amorphous InGaO_x (In/Ga = 2/1), In atom (bonded to 6 O; 3.67 Å from the defect) (the higher in coupling of 2 such) at an O vacancy (charge 0; the missing O was bonded to 2 In and 1 Ga; nearest metals In at 1.6 Å, Ga at 1.7 Å, In at 2.6 Å, In at 3.3 Å and In at 3.6 Å); DFT-r2SCAN (remark: such values missed their lab check, which had only other elements; a learned potential made the glass); ¹¹⁵In nuclear quadrupole coupling constant (C_Q): 423 MHz; EFG tensor asymmetry: 0.66
W(110) with half a monolayer of O adsorbed at three-fold hollows in a (2×1) pattern, surface W atom (bonded to H, O and 10 W; 1.1 Å below the adsorbate-free surface's top heavy atom) beside the adsorbed product of the step NH3 → NH2* + H* (NH3 dissociates at a bond to H), θ = 0.88 nm⁻²; r2SCAN+rVV10 (remark: the product may have lower forms); interatomic distance between bonded W and H atoms: 1.84 Å; interatomic distance between bonded W and O atoms: 2.07 Å; smallest bond length d(W–W): 2.63 Å; longest W–W bond length: 3.22 Å
isolated neutral Re–Os atom pair, putative electronic ground state; scalar-relativistic r2SCAN; ΔE from the lowest to the next-lowest electronic configuration found at R = 0.45 Å: 0.80 eV; ΔE from the lowest to the next-lowest electronic configuration found at R = 0.5 Å: 0.88 eV; ΔE from the lowest to the next-lowest electronic configuration found at R = 0.6 Å: 0.27 eV; ΔE from the lowest to the next-lowest electronic configuration found at R = 0.7 Å: 0.38 eV; ΔE from the lowest to the next-lowest electronic configuration found at R = 0.8 Å: 0.07 eV; ΔE from the lowest to the next-lowest electronic configuration found at R = 0.9 Å: 0.34 eV
C2 adspecies on the Al termination of Ni2Al3(10-11); optB88-vdW//rev-vdW-DF2 (remark: the same calculation in rev-vdW-DF2 missed its lab check); reaction energy of formation from gaseous CH4 and gaseous H2: 3.29 eV